{"compound": "clean Co(0001)", "system": "surface Co atom (bonded to 9 Co; level with the surface's top heavy atom; one of 16 alike)", "method": "PBEsol ΔSCF on r2SCAN+rVV10 geometries", "remark": "about the mean of a spin-split line", "core-level Co 2p3/2 binding-energy shift (relative to the substrate's own line) [eV]": -0.18}
{"compound": "bare CoSi2(111), ending in a Si-Co-Si trilayer", "system": "surface Co atom (bonded to 7 Si, and to N of the adsorbate; 0.6 Å below the adsorbate-free surface's top heavy atom) beside intact adsorbed N2O, coverage 0.91 per nm²", "method": "RPBE ΔSCF on r2SCAN+rVV10 geometries", "remark": "its lab check passed, but had no case like this; at best metastable, as a reacted form is lower", "core-level Co 2p3/2 binding-energy shift (relative to the substrate's own line) [eV]": 0.05}